Relaxed structures from a DFT study of HBr adsorbed on Si-terminated HfSi(210) (axes b < c < a)

They can include metastable forms and reference structures, such as a clean host or a free molecule. Learned potentials proposed many of the starting structures, and made any amorphous part.

A slab (BrHHf24Si24), relaxed in rev-vdW-DF2 with the first 20 atoms held:
50
Lattice="11.48 0 0 -4.7718 9.3161 0 0 0 22.5" pbc="T T F"
Si 0.788 1.233 6
Si 4.815 4.577 6
Si -1.598 5.891 6
Si 2.429 9.235 6
Hf 9.566 1.217 6.156
Hf 3.223 2.393 6.156
Hf 7.18 5.875 6.156
Hf 0.837 7.051 6.156
Hf 6.514 2.595 6.669
Hf 0.172 3.771 6.669
Hf 4.129 7.253 6.669
Hf -2.214 8.428 6.669
Si 4.923 0.411 6.825
Si 8.95 3.754 6.825
Si 2.537 5.069 6.825
Si 6.564 8.412 6.825
Si 2.329 3.303 8.543
Si 7.395 4.618 8.543
Si -0.057 7.961 8.543
Si 5.009 9.276 8.543
Hf 0.739 1.107 8.768
Hf 4.686 4.614 8.754
Hf -1.646 5.766 8.757
Hf 2.3 9.272 8.753
Hf 4.028 1.338 9.244
Hf 1.64 5.995 9.242
Hf 9.18 2.489 9.25
Hf 6.794 7.142 9.251
Si 6.45 2.527 9.354
Si 0.079 3.757 9.369
Si 4.065 7.186 9.353
Si -2.306 8.414 9.354
Hf 2.241 3.332 11.184
Hf 7.366 4.527 11.184
Hf -0.144 7.992 11.181
Hf 4.987 9.183 11.187
Si -2.534 6.728 11.337
Si 2.567 7.98 11.348
Si -0.147 2.072 11.356
Si 4.947 3.321 11.356
Hf 1.591 0.084 11.63
Hf 6.733 1.24 11.62
Hf 4.361 5.902 11.62
Hf -0.789 4.747 11.697
Si 9.026 2.523 12.046
Si 3.991 1.186 12.064
Si 1.626 5.854 12.051
Si 6.657 7.199 12.066
Br -1.12 4.597 14.531
H -0.118 5.506 15.071

A slab (BrHHf24Si24), relaxed in rev-vdW-DF2 with the first 20 atoms held:
50
Lattice="11.48 0 0 -4.7718 9.3161 0 0 0 22.5" pbc="T T F"
Si 0.788 1.233 6
Si 4.815 4.577 6
Si -1.598 5.891 6
Si 2.429 9.235 6
Hf 9.566 1.217 6.156
Hf 3.223 2.393 6.156
Hf 7.18 5.875 6.156
Hf 0.837 7.051 6.156
Hf 6.514 2.595 6.669
Hf 0.172 3.771 6.669
Hf 4.129 7.253 6.669
Hf -2.214 8.428 6.669
Si 4.923 0.411 6.825
Si 8.95 3.754 6.825
Si 2.537 5.069 6.825
Si 6.564 8.412 6.825
Si 2.329 3.303 8.543
Si 7.395 4.618 8.543
Si -0.057 7.961 8.543
Si 5.009 9.276 8.543
Hf 0.739 1.106 8.76
Hf 4.683 4.617 8.752
Hf -1.646 5.764 8.756
Hf 2.296 9.274 8.755
Hf 4.027 1.341 9.238
Hf 1.642 5.997 9.237
Hf 9.174 2.486 9.25
Si 0.077 3.756 9.348
Hf 6.792 7.147 9.251
Si 6.448 2.529 9.353
Si 4.063 7.188 9.354
Si -2.302 8.414 9.355
Hf 2.236 3.325 11.172
Hf 7.364 4.528 11.187
Hf -0.157 7.993 11.247
Hf 4.98 9.186 11.188
Si 4.947 3.326 11.346
Si -2.549 6.732 11.331
Si 2.562 7.978 11.347
Si -0.158 2.076 11.351
Hf 1.582 0.089 11.622
Hf 6.738 1.246 11.62
Hf -0.801 4.738 11.623
Hf 4.357 5.903 11.621
Si 3.976 1.216 12.046
Si 1.623 5.816 12.031
Si 9.031 2.546 12.068
Si 6.651 7.205 12.068
Br -0.137 7.613 14.282
H -0.796 8.748 14.931

A slab (BrHHf24Si24), relaxed in rev-vdW-DF2 with the first 20 atoms held:
50
Lattice="11.48 0 0 -4.7718 9.3161 0 0 0 22.5" pbc="T T F"
Si 0.788 1.233 6
Si 4.815 4.577 6
Si -1.598 5.891 6
Si 2.429 9.235 6
Hf 9.566 1.217 6.156
Hf 3.223 2.393 6.156
Hf 7.18 5.875 6.156
Hf 0.837 7.051 6.156
Hf 6.514 2.595 6.669
Hf 0.172 3.771 6.669
Hf 4.129 7.253 6.669
Hf -2.214 8.428 6.669
Si 4.923 0.411 6.825
Si 8.95 3.754 6.825
Si 2.537 5.069 6.825
Si 6.564 8.412 6.825
Si 2.329 3.303 8.543
Si 7.395 4.618 8.543
Si -0.057 7.961 8.543
Si 5.009 9.276 8.543
Hf 2.3 9.275 8.747
Hf 0.738 1.108 8.761
Hf 4.685 4.615 8.759
Hf -1.648 5.767 8.763
Hf 4.032 1.339 9.242
Hf 1.642 5.999 9.241
Hf 9.174 2.483 9.252
Hf 6.792 7.142 9.252
Si -2.309 8.416 9.349
Si 6.449 2.53 9.374
Si 0.077 3.759 9.351
Si 4.065 7.19 9.357
Hf 2.239 3.339 11.181
Hf 7.367 4.537 11.188
Hf -0.15 7.994 11.178
Hf 4.986 9.19 11.185
Si 2.559 7.984 11.333
Si -0.145 2.08 11.352
Si 4.95 3.324 11.358
Si -2.536 6.736 11.36
Hf 1.587 0.087 11.625
Hf -0.79 4.752 11.627
Hf 4.355 5.904 11.623
Hf 6.748 1.246 11.692
Si 3.973 1.193 12.045
Si 9.053 2.562 12.053
Si 1.609 5.856 12.06
Si 6.649 7.205 12.067
Br 6.898 1.16 14.559
H 5.544 0.772 14.92
